HSE06+rVV10 on r2SCAN+rVV10 geometries gives Mn/1H-MoTe₂ free-standing monolayer with one Te2 double vacancy, both Te atoms of a column removed (one Mn atom) (remark: the same calculation in r2SCAN+rVV10 missed its lab check) a binding energy at the most stable site, relative to the free atom (positive = bound) of 2.73 eV, an energy at the penetration transition state, referenced to the free atom of -1.70 eV, an energy relative to an adatom on the pristine sheet at its deepest site of -2.02 eV and an energy relative to an adatom on the pristine sheet at the transition state for passing through of -0.99 eV. HSE06+rVV10 on r2SCAN+rVV10 geometries predicts that one Pb atom on freestanding graphene with a single C vacancy surrounded by 3 substitutional N atoms in place of its rim atoms (remark: the same calculation in r2SCAN+rVV10 missed its lab check) has a binding energy at the most stable site, relative to the free atom (positive = bound) of 3.88 eV, an energy at the penetration transition state, referenced to the free atom of 2.40 eV, an energy relative to an adatom on the pristine sheet at its deepest site of -3.42 eV and an energy relative to an adatom on the pristine sheet at the transition state for passing through of 2.85 eV. PBEsol on rescaled r2SCAN geometries gives the In-Pt pair (In on Cu's site and Pt on Cu's site) in Cu (space group Fm-3m) (108-site supercell, 3.56 Å apart, on lattice sites 3.57 Å apart, sharing 4 host neighbours) (remark: the same calculation in r2SCAN missed its lab check on indium's pairs in Cu and Ag) an E_b (positive if bound) of 0.029 eV. PBEsol on rescaled r2SCAN geometries gives the N-O interstitial pair in Al (space group No. 225) (supercell of 108 sites, pair distance 2.75 Å, 1 shared host neighbour, N with 4 and O with 4 neighbouring Al) (remark: not checked against measurements; takes r2SCAN's k-mesh correction, which is too large for this functional; the interaction reaches far, so further shells and periodic images may matter) an E_b (positive if bound) of 0.321 eV.